We ran r2SCAN meta-GGA on BiAuO2 in P21/m, monoclinic and found that its 6s orbital population per Bi atom (occupied states) is 1.8, its barycentre of the filled part of the Bi 6s band referenced to the valence band edge Ev is -9.08 eV, its 6p orbital population per Bi atom (occupied states) is 1.4, its barycentre of the filled part of the Bi 6p band referenced to the valence band edge Ev is -4.25 eV, its 5d orbital population per Au atom (occupied states) is 9.5 and its barycentre of the filled part of the Au 5d band referenced to the valence band edge Ev is -2.78 eV.
We ran r2SCAN meta-GGA on Sc6Mn2Sn in Immm, orthorhombic and found that its ΔEf is -0.21 eV per atom.
We ran r2SCAN meta-GGA on MgNiRh4In2 in P4/mmm, tetragonal and found that its hyperbolic window width is 0.00 eV and its interband ε2 averaged over 800–2500 nm is 37.
We ran r2SCAN meta-GGA on GdFe2Ge2 in I4/mmm, tetragonal and found that its ε″ (interband, 0.5 eV) is 21, its ε″ (interband, 0.75 eV) is 28, its ε″ (interband, 1 eV) is 27, its ε″ (interband, 1.25 eV) is 23, its ε″ (interband, 1.5 eV) is 24 and its ε″ (interband, 2 eV) is 16.
When K3LuIr2O9 in P63/mmc is calculated with r2SCAN meta-GGA, the 3p orbital population per K atom (occupied states) is 6.0, the barycentre of the filled part of the K 3p band referenced to the valence band edge Ev is -12.26 eV, the 5d orbital population per Lu atom (occupied states) is 1.3, the barycentre of the filled part of the Lu 5d band referenced to the valence band edge Ev is -3.39 eV, the 4f orbital population per Lu atom (occupied states) is 14 and the barycentre of the filled part of the Lu 4f band referenced to the valence band edge Ev is -2.51 eV.
We ran r2SCAN+rVV10 on Sr2CaSnN in P4/mmm, tetragonal and found that its average Bader volume of Sr is 20.2 Å3, its average Bader volume of Ca is 15.5 Å3, its average Bader volume of Sn is 56.2 Å3 and its average Bader volume of N is 20.9 Å3.
When LaScGe2 in Pnma, orthorhombic is calculated with r2SCAN meta-GGA, the absolute value of eQV_zz/h at the scandium nucleus is 4.46 MHz and the highest-frequency Sc NQR line is 0.919 MHz.
We ran r2SCAN+rVV10 on Cs2SrCuBr6 in P4/mmm, tetragonal and found that its Cu–Br nearest-neighbor distance is 2.35 angstrom, its Sr–Br nearest-neighbor distance is 2.86 angstrom and its Cs–Br nearest-neighbor distance is 3.76 angstrom.
When KAsO3 in P-1, triclinic is calculated with r2SCAN meta-GGA, the average Bader volume of K is 20.4 Å3, the average Bader volume of As is 8.3 Å3 and the average Bader volume of O is 18.6 Å3.
We ran HSE06 hybrid DFT on CsCaHfF7 in Cmcm and found that its calculated band gap is 8.91 eV.
When HfZnAl4 in Cmmm, orthorhombic is calculated with r2SCAN meta-GGA, the bulk modulus is 104 GPa.
When SrLaPS in R3m is calculated with r2SCAN+rVV10, the electron effective mass mn* (density of states) is 1.0 mₑ, the Nc at room temperature is 2.6e+19 per cm³, the energy separation between the two lowest conduction bands is 1.99 eV, the mh* is 1.0 mₑ, the hole DOS effective mass is 1.7 mₑ and the effective density of states in the valence band at room temperature is 5.5e+19 per cm³.